Formula, Space group, Theory, Remark, Result
InGa5AlSb7, R3m, PET-MAD-S 1.6 (machine-learned potential), -, K0 47 GPa
B5Bi2As2Sb, R3m, r2SCAN, without LO-TO splitting, highest phonon wavenumber at q = 0 (without LO–TO splitting) 666 cm-1